DFT results

Formula & Symmetry & System & Functional & Remark & Result \\
\hline
GaCaN & P4/nmm & oxygen replacing nitrogen, 1 in 8 & PBEsol & doubtful: the k-mesh, or the interpolation on it, may be too coarse & N(E) within ~0.4 eV of EF 0.132 states/eV per atom \\
rutile IrO2 & - & neutral oxygen-site vacancy, 24-atom cell & PBEsol & - & N(E) within ~0.4 eV of EF 0.477 states/eV per atom \\
ZrHf3N4 & Pmmm & carbon replacing nitrogen (site 1 of 3), 25% C & WC & - & N(E) within ~0.4 eV of EF 0.278 states/eV per atom \\
TiHf2Se6 & P-3m1 & - & r²SCAN+D3(BJ) & - & N(E) within ~0.4 eV of EF 0.137 states/eV per atom \\
SnIn5 & R32 & neutral tin antisite on the indium site (next to 10 In and 2 Sn), under +2% of biaxial strain in the (0001) plane, 24-atom cell & optB88-vdW & - & N(E) within ~0.4 eV of EF 0.461 states/eV per atom \\
IrCdSr3O6 & R-3c & - & LDA & doubtful & N(E) within ~0.4 eV of EF 0.365 states/eV per atom; spin polarization near EF -26.29 % \\
tetragonal Al3Zr & - & neutral aluminum antisite on the zirconium site, 40-atom cell & PBEsol & - & N(E) within ~0.4 eV of EF 0.320 states/eV per atom \\
Zr6C2PN & R3 & - & PBEsol & - & N(E) within ~0.4 eV of EF 0.621 states/eV per atom \\
Co2ThSi2 & I4/mmm & arsenic replacing silicon, 1 in 10 & r2SCAN & - & N(E) within ~0.4 eV of EF 0.569 states/eV per atom; total spin magnetic moment of the cell 6.883 μB; highest spin moment of any atom 0.852 μB \\
Sn2ZrHfSe8 & C2/m & - & PBEsol & - & N(E) within ~0.4 eV of EF 0.281 states/eV per atom \\
NbCrC2 & R-3m & neutral oxygen interstitial, 28-atom cell & r²SCAN+rVV10 & - & N(E) within ~0.4 eV of EF 0.359 states/eV per atom; spin polarization near EF 17.79 %; total spin magnetic moment of the cell 13.14 μB; highest spin moment of any atom 2.179 μB \\
Al2Hf4CN & P-3m1 & neutral aluminum self-interstitial, 32-atom cell & PBE & - & N(E) within ~0.4 eV of EF 0.332 states/eV per atom \\